Simulation summary

## AgBa (Cmcm)
PBEsol results
calculated band gap: 0.00 eV

## MgSb2S4 (C2/m), Sn dopant on a Sb site (Sn_Sb)
r2SCAN+rVV10, against HSE06's band edges results
acceptor energy level E_A measured from the top of the valence band: 0.79 eV
deepest defect transition level, from the nearer of the VBM and CBM: 0.79 eV

## LuScPd (P-62m)
r2SCAN results
formation energy: -0.64 eV/atom

## BaLa2ZnSe4S (I4/mcm)
r2SCAN+rVV10 results
G: 30 GPa
Young's modulus: 77 GPa

## Zr2CO (I41/amd)
r2SCAN results
formation energy: -1.93 eV/atom

## ThCo (Cmcm)
r2SCAN results
density ρ: 11.83 g/cm^3
cohesive energy of the solid: 5.50 eV/atom
D(E_F): 0.65 per eV per atom

## (1-10)-oriented Ta3AuBi12O28 surface (P1)
r2SCAN results
remark: may be polar
surface energy: 0.61 J/m2

## Al2NiS4 (P-3m1)
r2SCAN+rVV10 results
calculated band gap: 1.30 eV

## PdMgLa (P-62m)
r2SCAN+rVV10 results
volume: 23.7 A^3/atom

## Nb3Ta2Ti2B4C4 (Immm)
r2SCAN results
formation energy: -0.85 eV/atom

## Sn3PbCa8O16 (P2/m)
r2SCAN results
G: 68 GPa
Young's modulus: 173 GPa

## Al3Ni4Ge (Im-3m), neutral missing Ni atom (v_Ni), nickel chemical potential at its upper limit
r2SCAN results
E_f: 0.75 eV

## Sr3CuO2(O2)2 (P21/c), (100) surface
r2SCAN+U+rVV10 results
surface energy: 0.63 J/m2

## Cs6As2Se7 (P21/m)
HSE06+D3 results
volume: 37.9 A^3/atom

## Al3CuPN5 (P21)
r2SCAN results
volume: 10.1 A^3/atom

## Ce8Pt2ZrO20 (C2/m), (510) surface, on: cation
r2SCAN+U results
H2O adsorption energy (ΔE_ads) at a cationic metal or metalloid center: -1.70 eV
NH3 adsorption energy (ΔE_ads) at a cationic metal or metalloid center: -2.29 eV
cation-site adsorption energy of H2O relative to that of NH3: 0.59 eV

## Ni3Ga2Si4 (Immm)
r2SCAN results
volume: 13.5 A^3/atom

## Sc3V2Mn4N3 (I4/mmm)
r2SCAN results
density ρ: 5.32 g/cm^3
energy relative to the most stable decomposition products: 89 meV/atom
cohesive energy of the solid: 5.13 eV/atom
D(E_F): 0.28 per eV per atom

## PtMg7Cu16Si8Se24S8 (Cm)
r2SCANh results
calculated E_g^SOC: 0.81 eV
energy relative to the most stable decomposition products: 30 meV/atom

## Co2Be3 (R-3m)
r2SCAN results
remark: the magnetic order is undecided
highest magnetic moment on any atom: 1.21 μ_B
saturation magnetization: 0.00 T
abs(P(E_F)): 0.00 %
min(E_non-FM) − E_FM: -1 meV per magnetic atom

## In31GdO48 (R-3)
r2SCANh results
calculated band gap: 2.55 eV

## CrN (P-6m2), NM calculation
r2SCAN results
formation energy: -0.49 eV/atom
experimental value: CrN (Fm-3m): formation enthalpy = -28.26 kcal/mol (298 K)

## YAl3C3 (R3m)
r2SCANh results
calculated E_g^dir: 1.69 eV
calculated E_g^SOC: 0.85 eV
density ρ: 3.91 g/cm^3
energy relative to the most stable decomposition products: 11 meV/atom

## LaLi3N2 (Ia-3)
HSE06 results
calculated E_g^dir: 2.83 eV

## ZnHg4Sc2 (P4/mmm)
PBEsol results
remark: the magnetic order is undecided
highest magnetic moment on any atom: 0.22 μ_B
saturation magnetization: 0.05 T
abs(P(E_F)): 23 %
min(E_non-FM) − E_FM: 0.0 meV per magnetic atom

## SrAgSF (P4/nmm), (102) surface
r2SCAN+rVV10 results
surface energy: 0.72 J/m2

## (010)-oriented Sn2TiO6 surface (Pbcn)
r2SCAN results
surface energy: 1.46 J/m2

## Sn2Zr7N6 (P-3m1)
r2SCAN results
remark: the magnetic order is undecided
magnetic moment per atom: 0.04 μB/atom

## Na3Al2P3O12 (Ia-3d)
r2SCAN results
magnetic moment per atom: 0.00 μB/atom

## Mn2FeN3 (P63/mmc), (0001) surface
RPBE results
remark: on (0001), O next to Mn, H to N
dissociative chemisorption energy of H2O with fragments on neighbouring sites at the RPBE level: -0.21 eV

## (02-21)-oriented CoFe3Zr2 surface (R-3m)
r2SCAN results
surface energy: 2.33 J/m2

## B6AsP5 (C222), (110) surface, another cut
r2SCAN results
surface energy: 2.64 J/m2